{"formula": "monoclinic NiS2", "sg": "P2_1/c, No. 14", "xc": "r2SCAN+rVV10", "L* (CIELAB colour)": 66, "CIELAB a*": 0.00, "CIELAB b* (+ yellow, − blue)": 2, "metric chroma C*_ab": 2}